Computed values

* NbV2Ge6 [C222, no. 21], -2.25% biaxial strain in (010), no Poisson relaxation: r2SCAN meta-GGA mean distance to the nearest neighbour 2.548 Å, shortest distance from V to its first shell of neighbours 2.532 Å, longest distance from V to its first shell of neighbours 2.820 Å
* Os3Pd4 [C2/m, no. 12], in the unit cell of Fe3Pd4: r2SCAN meta-GGA mean distance to the nearest neighbour 2.610 Å, mean distance from the Os site to its 12 nearest neighbours 2.691 Å
* TiMnAg6 [P4/mmm], on the lattice of TiMnPd6: r2SCAN meta-GGA mean distance to the nearest neighbour 2.751 Å, mean distance from the Ag site to its 12 nearest neighbours 2.760 Å
* Nb2TaMo6 [C2/m, no. 12], uniaxial strain ∥ [100]: -4.5%, transverse dimensions constant: r2SCAN meta-GGA mean distance to the nearest neighbour 2.633 Å, shortest distance from Mo to its first shell of neighbours 2.629 Å, longest distance from Mo to its first shell of neighbours 2.776 Å
* HfZrTiSe6 [Cm, no. 8], in the unit cell of HfZrTiS6: r2SCAN+D3(BJ) mean distance to the nearest neighbour 2.571 Å, mean distance from the Se site to its 3 nearest neighbours 2.594 Å
* Zr3VCN3 [P4/mmm, no. 123], in the unit cell of Zr3HfCN3: r2SCAN meta-GGA mean distance to the nearest neighbour 2.299 Å, mean distance from the V site to its 6 nearest neighbours 2.300 Å
* GeSiC [I-4m2, no. 119], +3% biaxial strain in (001), no Poisson relaxation: r2SCAN meta-GGA mean distance to the nearest neighbour 2.078 Å, shortest distance from C to its first shell of neighbours 2.021 Å, longest distance from C to its first shell of neighbours 2.072 Å
* B5AlN4As2 [R3], on the lattice of B5AlN4P2: r2SCAN meta-GGA mean distance to the nearest neighbour 1.622 Å, mean distance from the As site to its first shell of neighbours 1.999 Å